Simulation summary

## Al₄Os₂Ru₃Fe in #123
r2SCAN results
bulk modulus: 239 GPa

## Ni₃Hg₅O₈ in #166
r2SCAN results
largest atomic moment: 1.62 μB
magnetisation: 0.00 T
lead of parallel spins over the best other order: -29 meV per magnetic atom

## MnN₂H₄ in #137
r2SCAN+U+rVV10 results
density: 2.34 g/cm³
energy above competing phases: -21 meV/atom

## MnHg₂F₆ in #12
r2SCAN+U+rVV10 results
volume: 15.3 Å³ per atom

## copper metasilicate in #51
r2SCAN results
largest atomic moment: 0.71 μB
magnetisation: 0.00 T
lead of parallel spins over the best other order: -3 meV per magnetic atom

## CoSb₂S₂O₄F₁₂ in #2
PBEsol+DMFT at 600 K results
magnetic ions' share of the states at the poorer edge of that gap: 2 %

## RuFeO₄ in #14
r2SCAN results
shear modulus: 94 GPa
Young's modulus: 242 GPa

## FePdSbO5 in P-1
r2SCAN+U+rVV10 results
remark: the magnetic order is undecided
magnetic moment: 0.00 μB per atom